{"compound": "InBNP (11-20) surface", "space_group": "P3m1", "system": "8.4 Å thick film", "method": "r²SCAN", "EA [eV]": 4.21}
{"compound": "ordered Zr0.5Ti0.5O2", "space_group": "C2/m", "method": "GGA-PBEsol", "E_f [eV per atom]": -3.30, "measured": "ZrTiO4 (Pbcn): formation enthalpy -2024.1 kJ/mol, or -3.4964 eV/atom (298 K)"}
{"compound": "WMo2AlN4 (tungsten molybdenum aluminum nitride)", "space_group": "Cm", "system": "(010) slab, 6.2 Å thick film", "method": "GGA-PBE", "EA [eV]": 4.11}
{"compound": "Ba3TaTi2O9 (barium tantalum titanium oxide)", "space_group": "P4/mmm", "system": "neutral barium vacancy defect (v_Ba) (site 1 of 2), 30-atom supercell, referenced to the pure elements", "method": "SevenNet-0 (machine-learned potential)", "formation energy [eV]": 3.46}